DFT results

compound; case; theory; remark; result
a-InGaZnO₄; reaction Zn-O + NH3 → Zn-NH2 + H-O of one molecule with one Zn-O bond, at one 1.95 Å bond picked for a low transition state and for a low product, with the attacked Zn bonded to 4 O, and the leaving O to 2 Zn, 1 Ga and 1 In at angles of 90°, 104° and 157° to the bond, with the molecule beside it, before it reacts; r²SCAN+rVV10; "a learned potential made the glass; other bonds change too"; "net Bader charge of the zinc atom under attack 1.29 e; Bader charge on the leaving O atom -1.30 e; net atomic charge of the molecule's N from Bader analysis -1.32 e; Bader charge of the transferred hydrogen 0.47 e"
the reaction C2H4* → CH2CH* + H* on Si-terminated HfSi(210) (axes b < c < a); -; optB88-vdW//rev-vdW-DF2; the same calculation in rev-vdW-DF2 missed its lab check; "activation energy from the adsorbed reactant 0.82 eV; E_TS − E(gas-phase reactant) -0.03 eV"
reconstructed amorphous SiO₂ with free OH after addition of HF at 0.7 per nm²; recoil ejection of SiF(OH) from the surface, 18.65 eV recoil of SiF(OH) as a whole along the outward surface normal, 2 Si-O bonds to the surface, Si 1.39 Å below the highest atom, 1.45 nm² cell, 0 K, single trajectory, departing fragment = kicked atoms plus any ligands still attached, minus any atoms that broke away; r²SCAN molecular dynamics; a learned potential made the glass; "peak retarding force on the leaving fragment 9.12 eV/Å; upward displacement of the departing fragment at the peak retarding force 1.20 Å"
Si(100)-(2×1), with one F on each dimer atom; one impact of a neutral 25 eV F atom, incident along the normal, on a line that passes 1.31 Å from Si 2.5 Å below the top and 0.63 Å from Si 3.9 Å below the top, slab at 0 K, at the moment of the greatest force on the projectile; RPBE on r²SCAN geometries; "not checked against measurements; one trajectory, not a mean"; potential energy relative to the slab at rest and the projectile at infinity 12.39 eV